| formula | theory | d_TS(Zr-Cl), breaking bond [Å] | transition-state Cl–Al distance for the bond being formed [Å] | transition-state imaginary-mode wavenumber with immobile slab atoms, sign dropped [cm^-1] | net atomic Bader charges summed over the adsorbate in the transition state [e] | ΔE_ZPE‡ for the forward reaction [eV] |
|---|---|---|---|---|---|---|
| reaction ZrCl₄* + AlH₂* → AlH₂Cl* + ZrCl₃* on D0₂₃-structured ZrAl₃(110) with Al termination | rev-vdW-DF2 | 3.26 | 2.29 | 45 | -1.95 | -0.01 |